Q: What does r2SCAN give for titanium iron carbide (Ti₃Fe₃C) in P4/mmm, tetragonal?
A: The maximum atomic magnetic moment μ_max is 2.00 μB, the volume magnetization μ0M is 0.41 T and the Fermi-level spin polarization magnitude is 26 %.